Computed values

Q: What does rev-vdW-DF2 give for 2-atom Pt cluster on the clean buckled-dimer Si(100)-p(2×2) surface (lowest-energy configuration found, surface reaction allowed) (remark: the same calculation in r2SCAN+rVV10 missed its lab check; it reacts with the surface, and a lower structure may well be missing)?
A: The E_form per atom (vs. bulk metal) is 0.34 eV.

Q: What does r2SCAN+rVV10 give for a 6-atom Pd cluster on bare AlN(10-10) (lowest form found, unreacted with the surface) (remark: this method missed its lab check; a larger cell may hold a lower, longer shape; this method wrongly makes the bulk metal magnetic)?
A: The E_form per atom (vs. bulk metal) is 0.82 eV.

Task: estimate the DFT-PBEsol result for 6-atom Cu cluster on the clean buckled-dimer Ge(100)-p(2×2) surface (lowest-energy geometry found, no chemical reaction with the support) (remark: the same calculation in r2SCAN+rVV10 missed its lab check; an atom lies within the surface).
Answer: E_form per atom (vs. bulk metal) 0.65 eV, mean adsorption energy per atom relative to free atoms (positive = exothermic) 3.43 eV, dissociation energy into adsorbed 4-atom and 2-atom clusters 0.12 eV and dissociation energy into adsorbed 3-atom and 3-atom clusters 0.08 eV

Q: What does rev-vdW-DF2 give for Ru3/MoS2 monolayer, freestanding, with 1 in 16 top S atoms vacant (lowest-energy geometry found, no chemical reaction with the support) (remark: the same calculation in r2SCAN+rVV10 missed its lab check)?
A: The E_form per atom (vs. bulk metal) is 2.34 eV and the mean adsorption energy per atom relative to free atoms (positive = exothermic) is 4.82 eV.

Q: What does r2SCAN+rVV10 give for Co_2 on clean TiN(100) (lowest-energy geometry found, no chemical reaction with the support) (remark: this method missed its lab check; the reference is hcp Co, though this method puts fcc lower)?
A: The E_form per atom (vs. bulk metal) is 2.01 eV.

Task: estimate the rev-vdW-DF2 result for Cu6 supported on (2×1)-reconstructed Si0.5Ge0.5(100) with a single H bonded to each atom of every surface dimer (lowest-energy geometry found, no chemical reaction with the support) (remark: the same calculation in r2SCAN+rVV10 missed its lab check; a larger cell may hold a lower, longer shape; rests on an intact structure that is metastable against reacting with the surface).
Answer: E_form per atom (vs. bulk metal) 1.14 eV, mean adsorption energy per atom relative to free atoms (positive = exothermic) 2.46 eV, dissociation energy into adsorbed 4-atom and 2-atom clusters 1.00 eV and dissociation energy into adsorbed 3-atom and 3-atom clusters 1.29 eV

Q: What does DFT-PBEsol give for Ru_6 cluster on the clean m-HfO2(-111) surface (lowest-energy geometry found, no chemical reaction with the support) (remark: the same calculation in r2SCAN+rVV10 missed its lab check)?
A: The E_form per atom (vs. bulk metal) is 2.40 eV, the mean adsorption energy per atom relative to free atoms (positive = exothermic) is 5.37 eV, the dissociation energy into adsorbed 4-atom and 2-atom clusters is 4.30 eV and the dissociation energy into adsorbed 3-atom and 3-atom clusters is 4.61 eV.

Q: What does rev-vdW-DF2 give for a 2-atom Rh cluster on β-Si3N4(10-10) with 4.5 NH2 and 4.5 NH per nm² (lowest-energy geometry found, no chemical reaction with the support) (remark: the same calculation in r2SCAN+rVV10 missed its lab check; may include a change of the surface itself; an atom lies within the surface)?
A: The E_form per atom (vs. bulk metal) is 3.21 eV and the mean adsorption energy per atom relative to free atoms (positive = exothermic) is 2.90 eV.

Task: estimate the r2SCAN+rVV10 result for a supported Pd_2 cluster on bare WC(0001), W-terminated (lowest-energy geometry found, no chemical reaction with the support) (remark: this method missed its lab check; this method wrongly makes the bulk metal magnetic).
Answer: E_form per atom (vs. bulk metal) -0.47 eV

Q: What does DFT-PBEsol give for Cu2 supported on trimethylsilylated α-cristobalite SiO2(101) with OSiMe3 and OH surface densities of 2.4 and 2.4 nm⁻², respectively (lowest-energy geometry found, no chemical reaction with the support) (remark: the same calculation in r2SCAN+rVV10 missed its lab check; may include a change of the surface itself; an atom lies within the surface)?
A: The E_form per atom (vs. bulk metal) is 2.10 eV and the mean adsorption energy per atom relative to free atoms (positive = exothermic) is 1.98 eV.

Task: estimate the rev-vdW-DF2 result for Ir_3 on clean InP(110) (lowest-energy configuration found, surface reaction allowed) (remark: the same calculation in r2SCAN+rVV10 missed its lab check; may include a change of the surface itself; an atom lies within the surface; it reacts with the surface, and a lower structure may well be missing).
Answer: E_form per atom (vs. bulk metal) 0.68 eV and mean adsorption energy per atom relative to free atoms (positive = exothermic) 7.03 eV

Task: estimate the r2SCAN+rVV10 result for a 2-atom Co cluster on monolayer WSe2 (lowest form found, unreacted with the surface) (remark: this method missed its lab check; an atom lies within the surface; rests on an intact structure that is metastable against reacting with the surface; the flat form isn't level; the reference is hcp Co, though this method puts fcc lower).
Answer: E_form per atom (vs. bulk metal) 2.71 eV

Q: What does r2SCAN+rVV10 give for Co_5 on θ-TaN(0001) terminated by 1 ML NH at the next N sites (lowest-energy geometry found, no chemical reaction with the support) (remark: this method missed its lab check; rests on an intact structure that is metastable against reacting with the surface; the program warned about an electronic state; the slab's magnetism may be an artefact; an idealized termination; the reference is hcp Co, though this method puts fcc lower)?
A: The E_form per atom (vs. bulk metal) is 2.03 eV.

Task: estimate the r2SCAN+rVV10 result for a 6-atom Ir cluster on bare IrO2(110) (lowest form found, unreacted with the surface) (remark: this method missed its lab check; the thin slab distorts).
Answer: E_form per atom (vs. bulk metal) 1.52 eV, mean adsorption energy per atom relative to free atoms (positive = exothermic) 6.06 eV, dissociation energy into adsorbed 4-atom and 2-atom clusters 1.68 eV and dissociation energy into adsorbed 3-atom and 3-atom clusters 2.89 eV

Q: What does r2SCAN+rVV10 give for a 4-atom Au cluster on Ru(0001), with a full layer of H in fcc hollows (lowest-energy geometry found, no chemical reaction with the support) (remark: this method missed its lab check)?
A: The E_form per atom (vs. bulk metal) is 0.92 eV and the mean adsorption energy per atom relative to free atoms (positive = exothermic) is 2.90 eV.

Task: estimate the r2SCAN+rVV10 result for Co ad-cluster of 5 atoms on Cu(111) (lowest-energy geometry found, no chemical reaction with the support) (remark: this method missed its lab check; the reference is hcp Co, though this method puts fcc lower).
Answer: E_form per atom (vs. bulk metal) 1.20 eV